{"compound": "LiMgHgP (lithium magnesium mercury phosphide)", "space_group": "F-43m", "method": "SCAN+rVV10", "formation energy from the elements [eV/atom]": -0.41}
{"compound": "MgCdSeTe", "space_group": "R3m", "method": "r2SCAN", "V/N [Å³/atom]": 30.8}
{"compound": "Ca3AlGa2Si2NbO14", "space_group": "C2", "method": "r2SCAN+D3(BJ)", "average high-frequency dielectric constant": 3.289, "long-wavelength index of refraction (isotropic average)": 1.813}
{"compound": "ZrPd3Si2", "space_group": "P6/mmm", "method": "PET-OMat-S (machine-learned potential)", "formation energy from the elements [eV/atom]": -0.55}
{"compound": "Li3VS3Se", "space_group": "R3m", "method": "r2SCAN", "remark": "doubtful", "harmonic mean of the directional hole effective masses [m0]": 1.886}
{"compound": "RuB (ruthenium boride)", "space_group": "I4_1md", "method": "revTPSS", "density of states within about 0.2 eV of the Fermi energy [states/eV per atom]": 0.623, "avg. Fermi velocity v_F [10⁵ m/s]": 3.182, "relative energy E_rel (reference: P-6m2 structure) [meV atom⁻¹]": 77.87}
{"compound": "MgAs2 (magnesium arsenide)", "space_group": "I4_122", "system": "shear strain of +5.4% between the [110] and [001] directions", "method": "rSCAN", "E_strained − E_unstrained [meV atom⁻¹]": 5.863, "shear stress component [GPa]": 1.428}
{"compound": "K2MgC2O6", "space_group": "R-3m", "method": "PBEsol", "min. optical phonon freq. at Γ (imag. as negative) [cm-1]": 70.45}